Simulation summary

Crystal & Case & Theory & Si-N Wiberg bond order (bond to the leaving group) & IAO charge on the central Si atom [e] & IAO atomic charge on the departing N atom [e] \\
\hline
third transition state in the aqueous cleavage of the Si-N bond of Si(NH2)F2-NHSiH3 (a cluster model of silicon nitride) by acid hydrolysis with H3O⁺ & 3 further explicit waters, etchant at 1 mol/L, associative path; at this point: 2 H transfers & ωB97M-V/SMD//B3LYP-D4 & 0.64 & 1.94 & -1.08 \\